Computed values

| formula | system | theory | remark | result |
|---|---|---|---|---|
| bare Ru(0001) | W atom (in F5W; bonded to 5 F, and to Ru of the surface) of the adsorbed product of the step WF6 → WF5* + F*, coverage 0.99 per nm² | PBEsol ΔSCF on r2SCAN+rVV10 geometries | its lab check passed, but had no case like this; its calibration, in a metal, may not carry over; the product may have lower forms; less sure for a transition metal in a compound | E_B(W 4f7/2) (E_F = 0, calibrated to one experimental line) 33.51 eV |
| N dangling bond (backed by two Ga and one Al) near the interface of Si3N4 on the polar faces of Al0.25Ga0.75N | 1.0 Å into the Al0.25Ga0.75N from interface 2, the N face, (000-1), of Al0.25Ga0.75N against Si3N4, total charge 0, reaction: N-H + H′2 → N-H′ + HH′ | r2SCAN+rVV10 + transition-state theory with a kT/h prefactor | one path at one site in one model; an end point may not be fully relaxed; more than one step, with one saddle converged; not checked against measurements | common logarithm of the forward rate coefficient in s⁻¹, with zero-point correction, at 125 °C -6.8; common logarithm of the forward rate coefficient in s⁻¹, with zero-point correction, at 400 °C 1.5 |
| Si(100)-(2×1), with one H on each dimer atom | etch step (*Ge)(*Si)(*SiH)SiH + F2(g) → (*Si)(*SiH)SiHF + *GeF (F2 breaking the Si-Ge back bond; Ge in place of one of the site's Si neighbours), 1.18 nm² cell | r2SCAN+rVV10 | - | difference in zero-point vibrational energy between the product and the separated reactants 0.06 eV |
| Zr(NMe2)4 adsorbed on bare monoclinic ZrO2(-111) | 0.75 intact molecules per nm² | r2SCAN+rVV10 | at best metastable, as a reacted form is lower in r2SCAN+rVV10 | E_def(surface) 1.29 eV; molecular deformation energy on adsorption 2.37 eV; interaction energy (E_int) of the distorted fragments, adsorbate and surface -7.35 eV; change in nonlocal dispersion energy on adsorption -1.12 eV |
| Mo(110), with half a layer of O in threefold hollows (2×1) | N atom (bonded to 2 C and Sn, and to Mo of the surface; one of 2 alike) of intact adsorbed Sn(NMe2)4, coverage 0.89 per nm² | PBEsol ΔSCF on r2SCAN+rVV10 geometries | not checked against measurements | N 1s BE shift vs. N bonded to 2 C and Sn in Sn(NMe2)4(g) (WF of adsorbate-free surface added) 0.21 eV |
| bare W(110) slab | reaction HfCp(NMe2)3 → C11H22HfN3* + H* (by C-H scission; HfCp(NMe2)3 = (cyclopentadienyl)tris(dimethylamido)hafnium) at a full inhibitor layer of butanal (bound by butanal → C4H7O* + ½ H2; 4.0 per nm²), less one molecule per cell,, A = 1.48 nm², P = 10 Pa | transition-state theory on r2SCAN+rVV10 | not checked against measurements; other bonds change too; with estimated vibrations | log10 of the site-normalized net reaction rate in s⁻¹ at 150 °C, with competing channels neglected 0.4; log10 of the site-normalized net reaction rate in s⁻¹ at 250 °C, with competing channels neglected -1.0; log10 of the site-normalized net reaction rate in s⁻¹ at 350 °C, with competing channels neglected -2.0 |
| Ti(CH3CH(CH3)O)3(NH) adsorbed on N/Ti-terminated TiN(100) | - | rev-vdW-DF2 | - | minimum adsorbate–surface Ti–N distance 1.91 Å; minimum Ti-Ti bond length between adsorbate and surface 2.81 Å; minimum adsorbate–surface O–Ti distance 2.05 Å; minimum adsorbate–surface N–Ti distance 2.00 Å; C–C bond length in the adsorbate 1.53 Å; longest Ti–O bond in the adsorbed species 2.07 Å |
| O atom elimination from VO2 upon gas-phase electron capture to leave the VO⁻ anion | - | CCSD(T)//ωB97X-D3(BJ) | not checked against measurements; some of this molecule's thresholds have a large triples correction; spin-contaminated | reaction threshold energy from thermochemistry at 0 K 4.53 eV |
| low-density amorphous structure of InGaZnO4 at 5.24 grams per cubic centimetre | Ga atom (bonded to 4 O at 1.81 to 1.91 Å), undefected host, quenched structure no. 5 | LAK on r2SCAN geometries | such values missed their lab check; a learned potential made the glass | ⁷¹Ga C_Q 18.3 MHz |
| methylated a-SiO2 slab modeling SiOCH, bearing 2.8 Si-CH3 groups and 1.4 OH groups per nm² | reaction O-H* + AlEt3 → O-AlEt2* + C2H6 (AlEt3 = triethylaluminium), surface cell area 1.45 nm² | optB88-vdW//r2SCAN+rVV10 | r2SCAN+rVV10 missed its lab check on barriers; one patch of a glass that a learned potential made; the slab may have a lower form | surface reaction barrier starting from the adsorbed state 0.29 eV; TS energy relative to separated reactants -0.91 eV |
| SiH3(ads) → SiH2(ads) + H(ads) on Si-terminated CoSi2(111) | - | rev-vdW-DF2 | - | d_TS(Si-H), breaking bond 2.16 Å; imaginary frequency of the transition state (magnitude, rigid slab) 227 cm^-1; net Bader charge of the adsorbate at the transition state -0.31 e; zero-point energy correction to the forward activation energy -0.05 eV |
| gas-phase reaction Si(CH3)3(N(CH3)2) → Si(CH3)(N(CH3)2) + C2H6 | - | CCSD(T)//PBE0-D3(BJ) | not checked against measurements | enthalpy change for the reaction at 298 K 197.4 kJ mol⁻¹ |